First-principles data

SCAN predicts that La3Sc2AlO9 in C2/c has a crystallographic density Dx of 6.05 g/cm³.
r²SCAN gives CaMgRh₂O₅ in No. 10 a ΔHf of -1.9 eV per atom.
r²SCAN gives the (110) surface of Fe3Co2Be in P4/mmm a vacuum work function of 5.0 eV.
r²SCAN gives TiVMn4Al2 in P4/mmm a modulus of rigidity (G) of 70 GPa and a Young's modulus of 165 GPa.
r2SCAN+rVV10 gives Si₃O₄N₂H₂ in No. 121 (remark: without LO-TO splitting) a top zone-centre optical mode of 3519 1/cm.
r²SCAN gives full-Heusler ScCo₂Si a maximum atomic magnetic moment μ_max of 1.04 μB, a volume magnetization μ0M of 0.00 T, an abs((N_↑ − N_↓)/(N_↑ + N_↓)) at EF of 0.00 % and an energy of the lowest non-ferromagnetic order relative to the ferromagnetic state of -10 meV per magnetic atom.
r²SCAN gives ScTi3Mn4 in Im-3m a mean atomic volume of 16 Å³ per atom.
r2SCAN+rVV10 predicts that BiCu4O3 in P-1 has a magnetic moment per atom of 0.0 μB per atom.
r²SCAN gives ZnMo₆N₆ in No. 225 a modulus of rigidity (G) of 171 GPa and a Young's modulus of 435 GPa.
r2SCAN+U predicts that LiV2O4 in Imma has a ΔHf of -2.5 eV per atom.
r2SCAN+rVV10 predicts that Tl₂Cd₃Te₄ in No. 164 has a mean atomic volume of 34 Å³ per atom.
r2SCAN+U predicts that Ni4Nb2O9 in Pbcn has a B0 of 180 GPa.